Simulation summary

Crystal	Space group	Method	Minimum directional electron effective mass [mₑ]	Maximum directional electron effective mass [mₑ]	Electron DOS mass [mₑ]	Energy separation to the next conduction band at the CBM [eV]	Minimum energy separation to the next conduction band for states near the CBM [eV]	Smallest principal effective mass of holes [mₑ]
V2O5	C2/m	r²SCAN+rVV10	1.68	32.71	5.45	0.20	0.01	2.75
CrWI6	R3	r²SCAN+rVV10	2.23	3.32	5.42	0.21	0.02	1.97